First-principles data

Within OFR2, As3 Ga5 P2 Sb1 Si1 (Cm, no. 8) (two solute atoms far from each other) (remark: doubtful: it includes the strain energy of another functional's geometry) is found to have a binding energy E$_b$ of the defect pair (negative for attraction) of -0.196 eV.
Within DFT (LDA), Mg4 Mn1 Ni7 (C222$_1$, no. 20) (middle impurity pair) (remark: doubtful: it includes the strain energy of another functional's geometry) is found to have a binding energy E$_b$ of the defect pair (negative for attraction) of 0.099 eV.